r2SCAN+U and HSE06 gives monoclinic Ca2CrRuO6 (space group No. 12) an electronic contribution to the dielectric constant of 6.33, an ε<sub>ion</sub> of 18.4, a refractive index of 2.52, a n<sub>max</sub> − n<sub>min</sub> of 0.039, a sub-gap reflectivity R of 0.186 and an electronic polarizability α<sub>e</sub> of 16.9 Å³ per formula unit. r2SCAN meta-GGA predicts that B1 ZnSe (remark: has imaginary modes) has a minimum phonon frequency (negative if imaginary) of -78 cm^-1 and a phonon cut-off frequency ν<sub>max</sub> of 200 cm^-1.